Bi$_2$Ag$_3$Cs$_3$ in R-3m, #166, gap: HSE06, wavelength: 589, thickness: 500 / PBE with spin-orbit coupling, by independent particles and with the shift to HSE06's gap, at long wavelengths / static refractive index (independent-particle approximation with spin-orbit coupling): 3.00 / zero-frequency IPA birefringence including spin–orbit interaction: 0.112
rubidium lead fluoride (RbPbF$_3$) in R3c, #161 / HSE06+D3 / calculated direct band gap: 5.65 eV / calculated density: 5.74 g/cm3 / ΔE vs. competing phases: 11 meV/atom
Au$_4$EuGe$_2$ in Cmmm, #65 / r2SCAN / mean atomic volume: 20 Å^3/atom
Zn$_2$Co$_3$Y in P6/mmm, #191 / r2SCAN / mean atomic volume: 15 Å^3/atom